First-principles data

RPBE gives a single Ru adatom on Co(0001) with In in a quarter of its top layer (remark: the added element's arrangement is assumed) a distance to the nearest Co atom (at the easiest hop's saddle) of 2.22 Å, a height above the clean surface's outermost atom (at the easiest hop's saddle) of 0.98 Å, a Bader charge (at the easiest hop's saddle) of -0.24 e and a magnitude of its Hirshfeld spin moment (at the easiest hop's saddle) of 1.75 μB.